Calculated properties

[r2SCAN with HSE06 band edges] β-silicon nitride, Ga dopant on a Si site, with the pure elements as reservoirs (remark: not checked against measurements): E_form (E_F at midgap) = 1.67 eV, stable charge state q at midgap E_F = -1 e
[r2SCAN + a Boltzmann size-effect model] tetragonal dizirconium silicide (Zr2Si) (space group I4/mcm), (110) top surface, current along [001], single crystal with fully diffuse surfaces (remark: not checked against measurements; its bulk resistivity comes from a calculation that missed its lab check): thin-film resistivity at 295 K and 5 nm thickness = 17.5 uOhm cm, thin-film resistivity at 295 K and 10 nm thickness = 14.7 uOhm cm, thin-film resistivity at 295 K and 20 nm thickness = 13.2 uOhm cm
[PBEsol ΔSCF on r2SCAN+rVV10 geometries] hydroxylated α-cristobalite SiO2(101) (single silanols, 4.9 OH/nm²), O atom (in C7H12HfNO2; bonded to H, O and Hf; donating an H bond to O) of the adsorbed product of the step O-Hf(C5H5)(NMe2)2* + H2O2 → O-Hf(C5H5)(NMe2)(OOH)* + HNMe2 (earlier: HfCp(NMe2)3 binds at O-H and loses NMe2 as HNMe2), coverage 0.61 per nm² (remark: not checked against measurements; the product may have lower forms; less sure, as electrons probably drifted into a level that the hole pulls down): ΔBE(O 1s) vs. O bonded to H and O in H2O2(g) = -2.07 eV
[harmonic transition-state theory on RPBE//rev-vdW-DF2] the reaction Mo(NH3)Cl3* → Mo(NH2)Cl3* + H* on Mo/N-terminated β-Mo2N(001): log10 of the forward rate constant in s⁻¹ at 200 °C = 2.5, log10 of the forward rate constant in s⁻¹ at 300 °C = 4.2, log10 of the forward rate constant in s⁻¹ at 400 °C = 5.3, log10 of the backward rate constant in site⁻¹ s⁻¹ at 300 °C and unit coverages = -1.0